Simulation summary

incoming H atom adsorbed on Mo(110) with 5.3 Br per nm² already on the surface, 1.12 nm² surface supercell
functional: rev-vdW-DF2
shortest bond from adsorbate H to surface Mo: 1.88 Å

atomic H adsorbed on Mo/N-terminated β-Mo2N(001)
functional: rev-vdW-DF2
shortest bond from adsorbate H to surface Mo: 2.12 Å